DFT results

Task: estimate the HSE result for the rutile HfO2(0 0 1) surface (space group P4_2/mnm, No. 136) (slab thickness = 6.4 Å).
Answer: E_vac − E_CBM 1.88 eV
As measured, HfO2 (phase not stated) has an electron affinity of 2.5 eV.

Task: estimate the GGA-PBEsol result for the (110) surface of zinc-blende InSb (space group F-43m) (13.8 Å film).
Answer: theoretical E_gap 0.50 eV
In the lab, bulk InSb (ZnS type, F-43m) shows a band gap of 0.17 eV (298 K).

Q: What does r²SCAN give for a germanium dopant on an antimony site in cubic CsRbAgSbCl6 (space group F-43m, No. 216) (substitution level 1/4) (remark: doubtful)?
A: The ΔE_sub is 0.43 eV.

Task: estimate the PBE+D3(BJ) result for an antimony dopant on a tellurium site (site 2 of 4) in 1T'-MoTe2 (dopant: Sb, 12.5%).
Answer: unit-cell edge length a 6.332 Å, lattice parameter b 3.455 Å, c-axis lattice parameter 13.10 Å, average nearest-neighbor distance at the 3-coordinate dopant site 2.739 Å and ΔV/V (per-atom volumes) -1.584 %

Task: estimate the GGA-PBE result for the orthorhombic ordered Sn0.5Si0.5O2(0 1 0) surface (space group Cmmm, No. 65) (slab thickness = 13.0 Å).
Answer: mean nearest-neighbour distance 1.863 Å, z_max − z_min of the slab's atomic positions 12.23 Å and minimum nearest-neighbour distance 1.758 Å

Task: estimate the PBE+D3(BJ) result for a nanosheet of trigonal HfSTe (space group P3m1, No. 156) (4-layer) (remark: doubtful).
Answer: work function Φ 4.79 eV

Q: What does GGA-PBE give for the rh-In2O3(10-11) surface (slab thickness = 9.2 Å)?
A: The E_vac − E_CBM is 5.71 eV.
When In2O3 (Ia-3) is measured, the electron affinity is 4.5 eV.

Task: estimate the GGA-PBEsol result for a neutral O vacancy (site 7 of 8) in MgZn3O4 (space group P3m1) (48-atom cell).
Answer: mean outward relaxation of the nearest neighbours around the defect -0.223 Å and maximum host-atom displacement Δr_max 0.319 Å